Formula & Case & Theory & Remark & Result \\
\hline
gaseous BCl3(NH3)⁻ & doublet, in loosely held pieces, anion of: amminetrichloroboron & ωB97X-D3(BJ) & the ion is at best metastable & Hirshfeld charge of the boron atom -0.12 e; per-atom Cl Hirshfeld charge -0.26 e; Hirshfeld spin on B 0.67; spin population (Hirshfeld) of each chlorine atom 0.11 \\
gaseous B(CH2tBu)Cl2⁻ & doublet, anion of: dichloro(neopentyl)borane & ωB97X-D3(BJ) & - & Hirshfeld charge of the boron atom -0.09 e; Hirshfeld charge on the neopentyl ligand -0.33 e; per-atom Cl Hirshfeld charge -0.28 e; Hirshfeld spin on B 0.61; Hirshfeld spin population on the neopentyl ligand 0.18; spin population (Hirshfeld) of each chlorine atom 0.10 \\
gaseous BFBr⁻ & singlet, anion of: bromofluoroboron & ωB97X-D3(BJ) & - & Hirshfeld charge of the boron atom -0.21 e; Hirshfeld charge of the fluorine atom -0.18 e; Hirshfeld charge of the bromine atom -0.61 e \\
gaseous BH(OMe)2⁺ & doublet, cation of: dimethoxyborane & ωB97X-D3(BJ) & - & Hirshfeld charge of the boron atom 0.35 e; Hirshfeld net atomic charge of the lone H substituent at the central B 0.01 e; lowest charge on any coordinated methoxy group from Hirshfeld population analysis 0.11 e; highest sum of Hirshfeld atomic charges within one methoxide ligand 0.53 e; Hirshfeld spin on B 0.02; Hirshfeld N_α − N_β for the terminal H on the central B 0.02 \\